Calculated properties

PBE+D3(BJ) gives GeSnS₃Se in P3m1 an E_f of -0.4 eV per atom.

SevenNet-0 (machine-learned potential) gives ZrGe₂SiTe₈ in C2/m (remark: doubtful: it relaxed to a cell whose proportions differ from the given one's by over 8%) an E_f of -0.2 eV per atom.

MACE-MPA-0 (machine-learned potential) predicts that Ge5Si7 in P3m1 has an E_f of 0.0 eV per atom.

PBE+D3(BJ) gives bismuth oxide (Bi₂O₃) in P4̄2₁c (remark: doubtful: it includes the strain energy of another functional's geometry) an E_f of -1.2 eV per atom. Experiment gives Bi2O3 (P21/c) a formation enthalpy of -138 kcal/mol (298 K).

GGA-PBEsol predicts that SnGa₄SiO₁₀ in Amm2 has an E_f of -2.0 eV per atom.

GGA-PBEsol gives Al₂YLaO₆ in P4/mmm an E_f of -3.3 eV per atom.

vdW-DF-C09 gives tungsten trisulfide (WS₃) in P4/nmm (remark: doubtful: it includes the strain energy of another functional's geometry) an E_f of -0.2 eV per atom.

MACE-MPA-0 (machine-learned potential) gives ScAlBN3 in P-3m1 (remark: doubtful: it includes the strain energy of another functional's geometry) an E_f of -0.3 eV per atom.

PW91 gives AuInSb₂ in P3m1 (remark: doubtful: it includes the strain energy of another functional's geometry) an E_f of 0.1 eV per atom.

r²SCAN gives NiRh₂ in P3̄m1 (remark: doubtful: it includes the strain energy of another functional's geometry) an E_f of 0.1 eV per atom.

GGA-PBE predicts that LaMn12B6 in R-3m has an E_f of -0.2 eV per atom.

r²SCAN predicts that ScRuB in P-62m (remark: doubtful: it includes the strain energy of another functional's geometry) has an E_f of -0.6 eV per atom.